DFT results

the reaction CH2* → CH* + H* on Ir(111) precovered with 7.8 CH per nm², 1.03 nm² cell / r2SCAN+rVV10//rev-vdW-DF2 (remark: the same calculation in rev-vdW-DF2 missed its lab check on clean surfaces' barriers; the clean surface's value is doubtful) / ETS(covered) − ETS(clean), both relative to the gas phase: 0.47 eV
Ga2PtLi (space group Fm-3m, #225), relaxed using the r2SCAN functional / r2SCAN with spin–orbit coupling / G/A (ballistic) across (001): 0.623 ×10¹⁵ S/m² / G/A (ballistic) across (110): 0.626 ×10¹⁵ S/m² / G/A (ballistic) across (111): 0.660 ×10¹⁵ S/m²
amorphous In-Ga-Zn-O (In:Ga:Zn = 4:2:3), Zn atom (bonded to 4 O; 2.82 Å from the defect) at an O vacancy holding two H (charge +2; as one H on metal and a hydroxyl; the missing O was bonded to 3 In; nearest metals In at 2.1 Å, In at 2.5 Å, Zn at 2.8 Å, In at 2.9 Å and Zn at 3.4 Å) / HSE06 on r2SCAN geometries (remark: such values missed their lab check; a learned potential made the glass) / zinc-67 quadrupolar coupling C_Q: -20.2 MHz
clean bixbyite In2O3(111), reaction In(Me2amd)3* + 3 H* (on O) → In vacancy holding 3 H + In(Me2amd)3(g) (Me2amd = N,N'-dimethylacetamidinate) at a top In atom (originally bonded to 5 O), surface area of 1.78 nm² per cell / HSE06-D3(BJ)//r2SCAN+rVV10 (remark: not checked against measurements; a state may be metastable) / ΔE_des of the etch product: 3.35 eV
stack of h-BN on monolayer MoS2, IF2 / HISS (remark: the same calculation in HSE06 missed its lab check) / valence band offset (VBM of monolayer MoS2 less that of h-BN): 0.66 eV / conduction band offset (CBM of h-BN less that of monolayer MoS2): 3.44 eV
amorphous In-Ga-Zn-O (In:Ga:Zn = 1:1:2), O atom (bonded to 1 In, 1 Ga and 1 Zn; 3.12 Å from the defect) at interstitial H (charge +1; as a hydroxyl; nearest metals Zn at 2.3 Å, Ga at 2.4 Å, Ga at 2.7 Å, Zn at 2.9 Å and Zn at 3.1 Å) / r²SCAN (remark: such values missed their lab check; a learned potential made the glass; includes a lasting rearrangement of the glass) / ¹⁷O quadrupole coupling constant (C_Q): 4.18 MHz / quadrupole asymmetry parameter η: 0.71
one Ta atom on free-standing monolayer 1H-WS2 with a vacancy of one W and all its six S neighbours, where it lands, in a periodic sheet of 74 atoms / HSE06+rVV10 on r2SCAN+rVV10 geometries / HOMO energy referenced to vacuum at the atom-bearing face: -6.00 eV / energy of the lowest unoccupied state referenced to the atom-side vacuum level: -5.17 eV
w-AlN:In with In at 33.3% of cation sites, (0001) thin film under -1% biaxial strain, one quasirandom Al32In16N48 supercell / r²SCAN (remark: not checked against measurements) / vL along c at constant D: 8.61 km/s
Al_Zr–V_O pair at the 180° domain wall lying in the (100) plane of the polar o-phase (Pca2₁) of ZrO2, with the tetragonal pattern reversed and the polar layers in register, charge +1, defect at (0, 0, 0) and (0.25, -0.25, 0.25) of the non-polar parent's cell, 3-fold O site, one defect per 51 Å² of wall / r2SCAN+rVV10 (remark: the defect changes its form as the wall passes) / smallest Al bond length, most stable domain-wall configuration: 1.83 Å / Bader atomic charge of Al in the minimum-energy configuration at the domain wall: 2.59 e / minimum Al bond length in the lower-energy domain: 1.81 Å / Bader charge on Al in the energetically favoured domain: 2.59 e
isolated system of one neutral aluminum atom and one neutral vanadium atom, pair energy minus the sum of the isolated-atom energies, lowest state found / scalar-relativistic CCSD(T) (remark: not checked against measurements) / interatomic potential at 0.45 Å: 878.1 eV / interatomic potential at 0.5 Å: 647.3 eV / interatomic potential at 0.6 Å: 381.5 eV / interatomic potential at 0.7 Å: 245.3 eV / interatomic potential at 0.8 Å: 163.6 eV / interatomic potential at 0.9 Å: 106.6 eV
isolated system of one neutral yttrium atom and one neutral zirconium atom, pair energy minus the sum of the isolated-atom energies, lowest state found / scalar-relativistic CCSD(T) (remark: not checked against measurements) / interatomic potential at 1.6 Å: 14.67 eV / interatomic potential at 1.8 Å: 4.632 eV / interatomic potential at 2 Å: 0.608 eV / interatomic potential at 2.2 Å: -1.028 eV / interatomic potential at 2.4 Å: -1.093 eV
dissociative electron attachment to gas-phase SiH(SH) yielding H⁻ and Si(SH) / ωB97M-V//ωB97X-D3(BJ) (remark: not checked against measurements) / thermochemical reaction threshold ΔE(0 K): 2.47 eV
aqueous-phase B–O bond-breaking reaction between HF and [BF2(OH)-OH]⁻, 3 additional explicit water molecules, 1 M etchant, dissociative pathway / DLPNO-CCSD(T)/CBS//B3LYP-D4 plus ωB97M-V/SMD solvation (remark: this method missed its lab check) / Gibbs free energy of association of the separated reactants into the reactant complex at 25 °C: 11.1 kJ/mol / Gibbs free energy of the intermediate (bond cleaved, nothing in its place) relative to the separated reactants at 25 °C: 54.3 kJ/mol / free energy of the product complex with respect to the isolated reactants at 25 °C: -13.6 kJ/mol
single Al atom on freestanding monolayer h-BN with one N vacancy, binding site reached from above, in-plane periodic sheet, 71 atoms per cell excluding the adatom / r2SCAN+rVV10 / HOMO energy referenced to vacuum at the atom-bearing face: -4.36 eV / energy of the lowest unoccupied state referenced to the atom-side vacuum level: -2.59 eV
acetylacetonate (acac) adlayer on Ru(10-15), 1.35 nm² cell, acac: acetylacetonate / r2SCAN+rVV10//rev-vdW-DF2 (remark: not checked against measurements) / coverage-dependent average formation energy per adsorbate, θ = 0.7 nm⁻², relative to CH4, H2O and H2 in the gas phase: 3.26 eV / coverage-dependent average formation energy per adsorbate, θ = 1.5 nm⁻², relative to CH4, H2O and H2 in the gas phase: 3.38 eV / coverage-dependent average formation energy per adsorbate, θ = 2.2 nm⁻², relative to CH4, H2O and H2 in the gas phase: 3.44 eV / coverage-dependent average formation energy per adsorbate, θ = 3.0 nm⁻², relative to CH4, H2O and H2 in the gas phase: 3.84 eV / coverage-dependent average formation energy per adsorbate, θ = 4.4 nm⁻², relative to CH4, H2O and H2 in the gas phase: 4.59 eV
SiCl3CH3 adsorbed on Si-terminated IrSi(011) (axes b < a < c) / RPBE//rev-vdW-DF2 (remark: the same calculation in rev-vdW-DF2 missed its lab check) / surface binding energy of the adsorbate, Eb (negative if bound): 0.27 eV / formation energy relative to CH4(g), SiH4(g), HCl(g) and H2(g): -1.69 eV